First-principles data

single Co adatom on Ru(0001) with Sb in a quarter of its top layer; transition-state theory on PBEsol (remark: not checked against measurements; the added element's arrangement is assumed; the prefactor is assumed, and may be tenfold off); single-path rate of place exchange between adatom and surface atom at 25 °C 0.0013 s⁻¹; single-path rate of place exchange between adatom and surface atom at 100 °C 1.6 s⁻¹; single-path rate of place exchange between adatom and surface atom at 250 °C 5000 s⁻¹; single-path rate of place exchange between adatom and surface atom at 400 °C 440000 s⁻¹
single V atom adsorbed on Rh(110); transition-state theory on r2SCAN+rVV10 with PBEsol's prefactor (remark: this method missed its lab check on barriers; the adatom is metastable, as it's lower once it enters or rearranges the surface; functionals disagree on its spin; the slab's magnetism may be an artefact; the prefactor is assumed, and may be tenfold off); single-path rate of place exchange between adatom and surface atom at 25 °C 9.2e+08 s⁻¹; single-path rate of place exchange between adatom and surface atom at 100 °C 4.1e+09 s⁻¹; single-path rate of place exchange between adatom and surface atom at 250 °C 2.2e+10 s⁻¹; single-path rate of place exchange between adatom and surface atom at 400 °C 5.7e+10 s⁻¹
single Y atom adsorbed on Au(100); transition-state theory on r2SCAN+rVV10 (remark: this method missed its lab check on barriers; the adatom is metastable, as it's lower once it enters or rearranges the surface; the prefactor is assumed, and may be tenfold off); single-path rate of place exchange between adatom and surface atom at 25 °C 8.6e+10 s⁻¹
single Ti atom adsorbed on Mo(211); transition-state theory on PBEsol with r2SCAN+rVV10's prefactor (remark: the same calculation in r2SCAN+rVV10 missed its lab check on barriers; the prefactor is assumed, and may be tenfold off); single-path rate of place exchange between adatom and surface atom at 25 °C 9.4e-11 s⁻¹; single-path rate of place exchange between adatom and surface atom at 100 °C 3.1e-06 s⁻¹; single-path rate of place exchange between adatom and surface atom at 250 °C 0.44 s⁻¹; single-path rate of place exchange between adatom and surface atom at 400 °C 320 s⁻¹
isolated W adatom on a pseudomorphic Zn monolayer on Cu(111); transition-state theory on r2SCAN+rVV10 (remark: not checked against measurements; the adatom is metastable, as it's lower once it enters or rearranges the surface; functionals disagree on its spin; the added element's arrangement is assumed; the prefactor is assumed, and may be tenfold off); single-path rate of place exchange between adatom and surface atom at 25 °C 0.011 s⁻¹; single-path rate of place exchange between adatom and surface atom at 100 °C 13 s⁻¹; single-path rate of place exchange between adatom and surface atom at 250 °C 42000 s⁻¹; single-path rate of place exchange between adatom and surface atom at 400 °C 4.1e+06 s⁻¹
lone Al adatom on an Mn-doped Al(111) surface (1/4 of top-layer sites substituted); transition-state theory on PBEsol (remark: not checked against measurements; the adatom is metastable, as it's lower once it enters or rearranges the surface; the adatom is partly embedded, or the surface buckles under it; the added element's arrangement is assumed; the prefactor is assumed, and may be tenfold off; only a scale, as the barrier is under 3 kT); single-path rate of place exchange between adatom and surface atom at 250 °C 1.3e+12 s⁻¹; single-path rate of place exchange between adatom and surface atom at 400 °C 2e+12 s⁻¹
single Cu adatom on Ta(110) with Sb in a quarter of its top layer; transition-state theory on RPBE with r2SCAN+rVV10's prefactor (remark: not checked against measurements; the adatom is metastable, as it's lower once it enters or rearranges the surface; probably depends on the cell's size; the added element's arrangement is assumed; the prefactor is assumed, and may be tenfold off); single-path rate of place exchange between adatom and surface atom at 25 °C 11 s⁻¹; single-path rate of place exchange between adatom and surface atom at 100 °C 2000 s⁻¹; single-path rate of place exchange between adatom and surface atom at 250 °C 770000 s⁻¹; single-path rate of place exchange between adatom and surface atom at 400 °C 2.1e+07 s⁻¹
a single Nb adatom on W(100); transition-state theory on PBEsol with r2SCAN+rVV10's prefactor (remark: the same calculation in r2SCAN+rVV10 missed its lab check on barriers; the prefactor is assumed, and may be tenfold off); single-path rate of place exchange between adatom and surface atom at 25 °C 4.8e-22 s⁻¹; single-path rate of place exchange between adatom and surface atom at 100 °C 3.1e-15 s⁻¹; single-path rate of place exchange between adatom and surface atom at 250 °C 1.8e-07 s⁻¹; single-path rate of place exchange between adatom and surface atom at 400 °C 0.0037 s⁻¹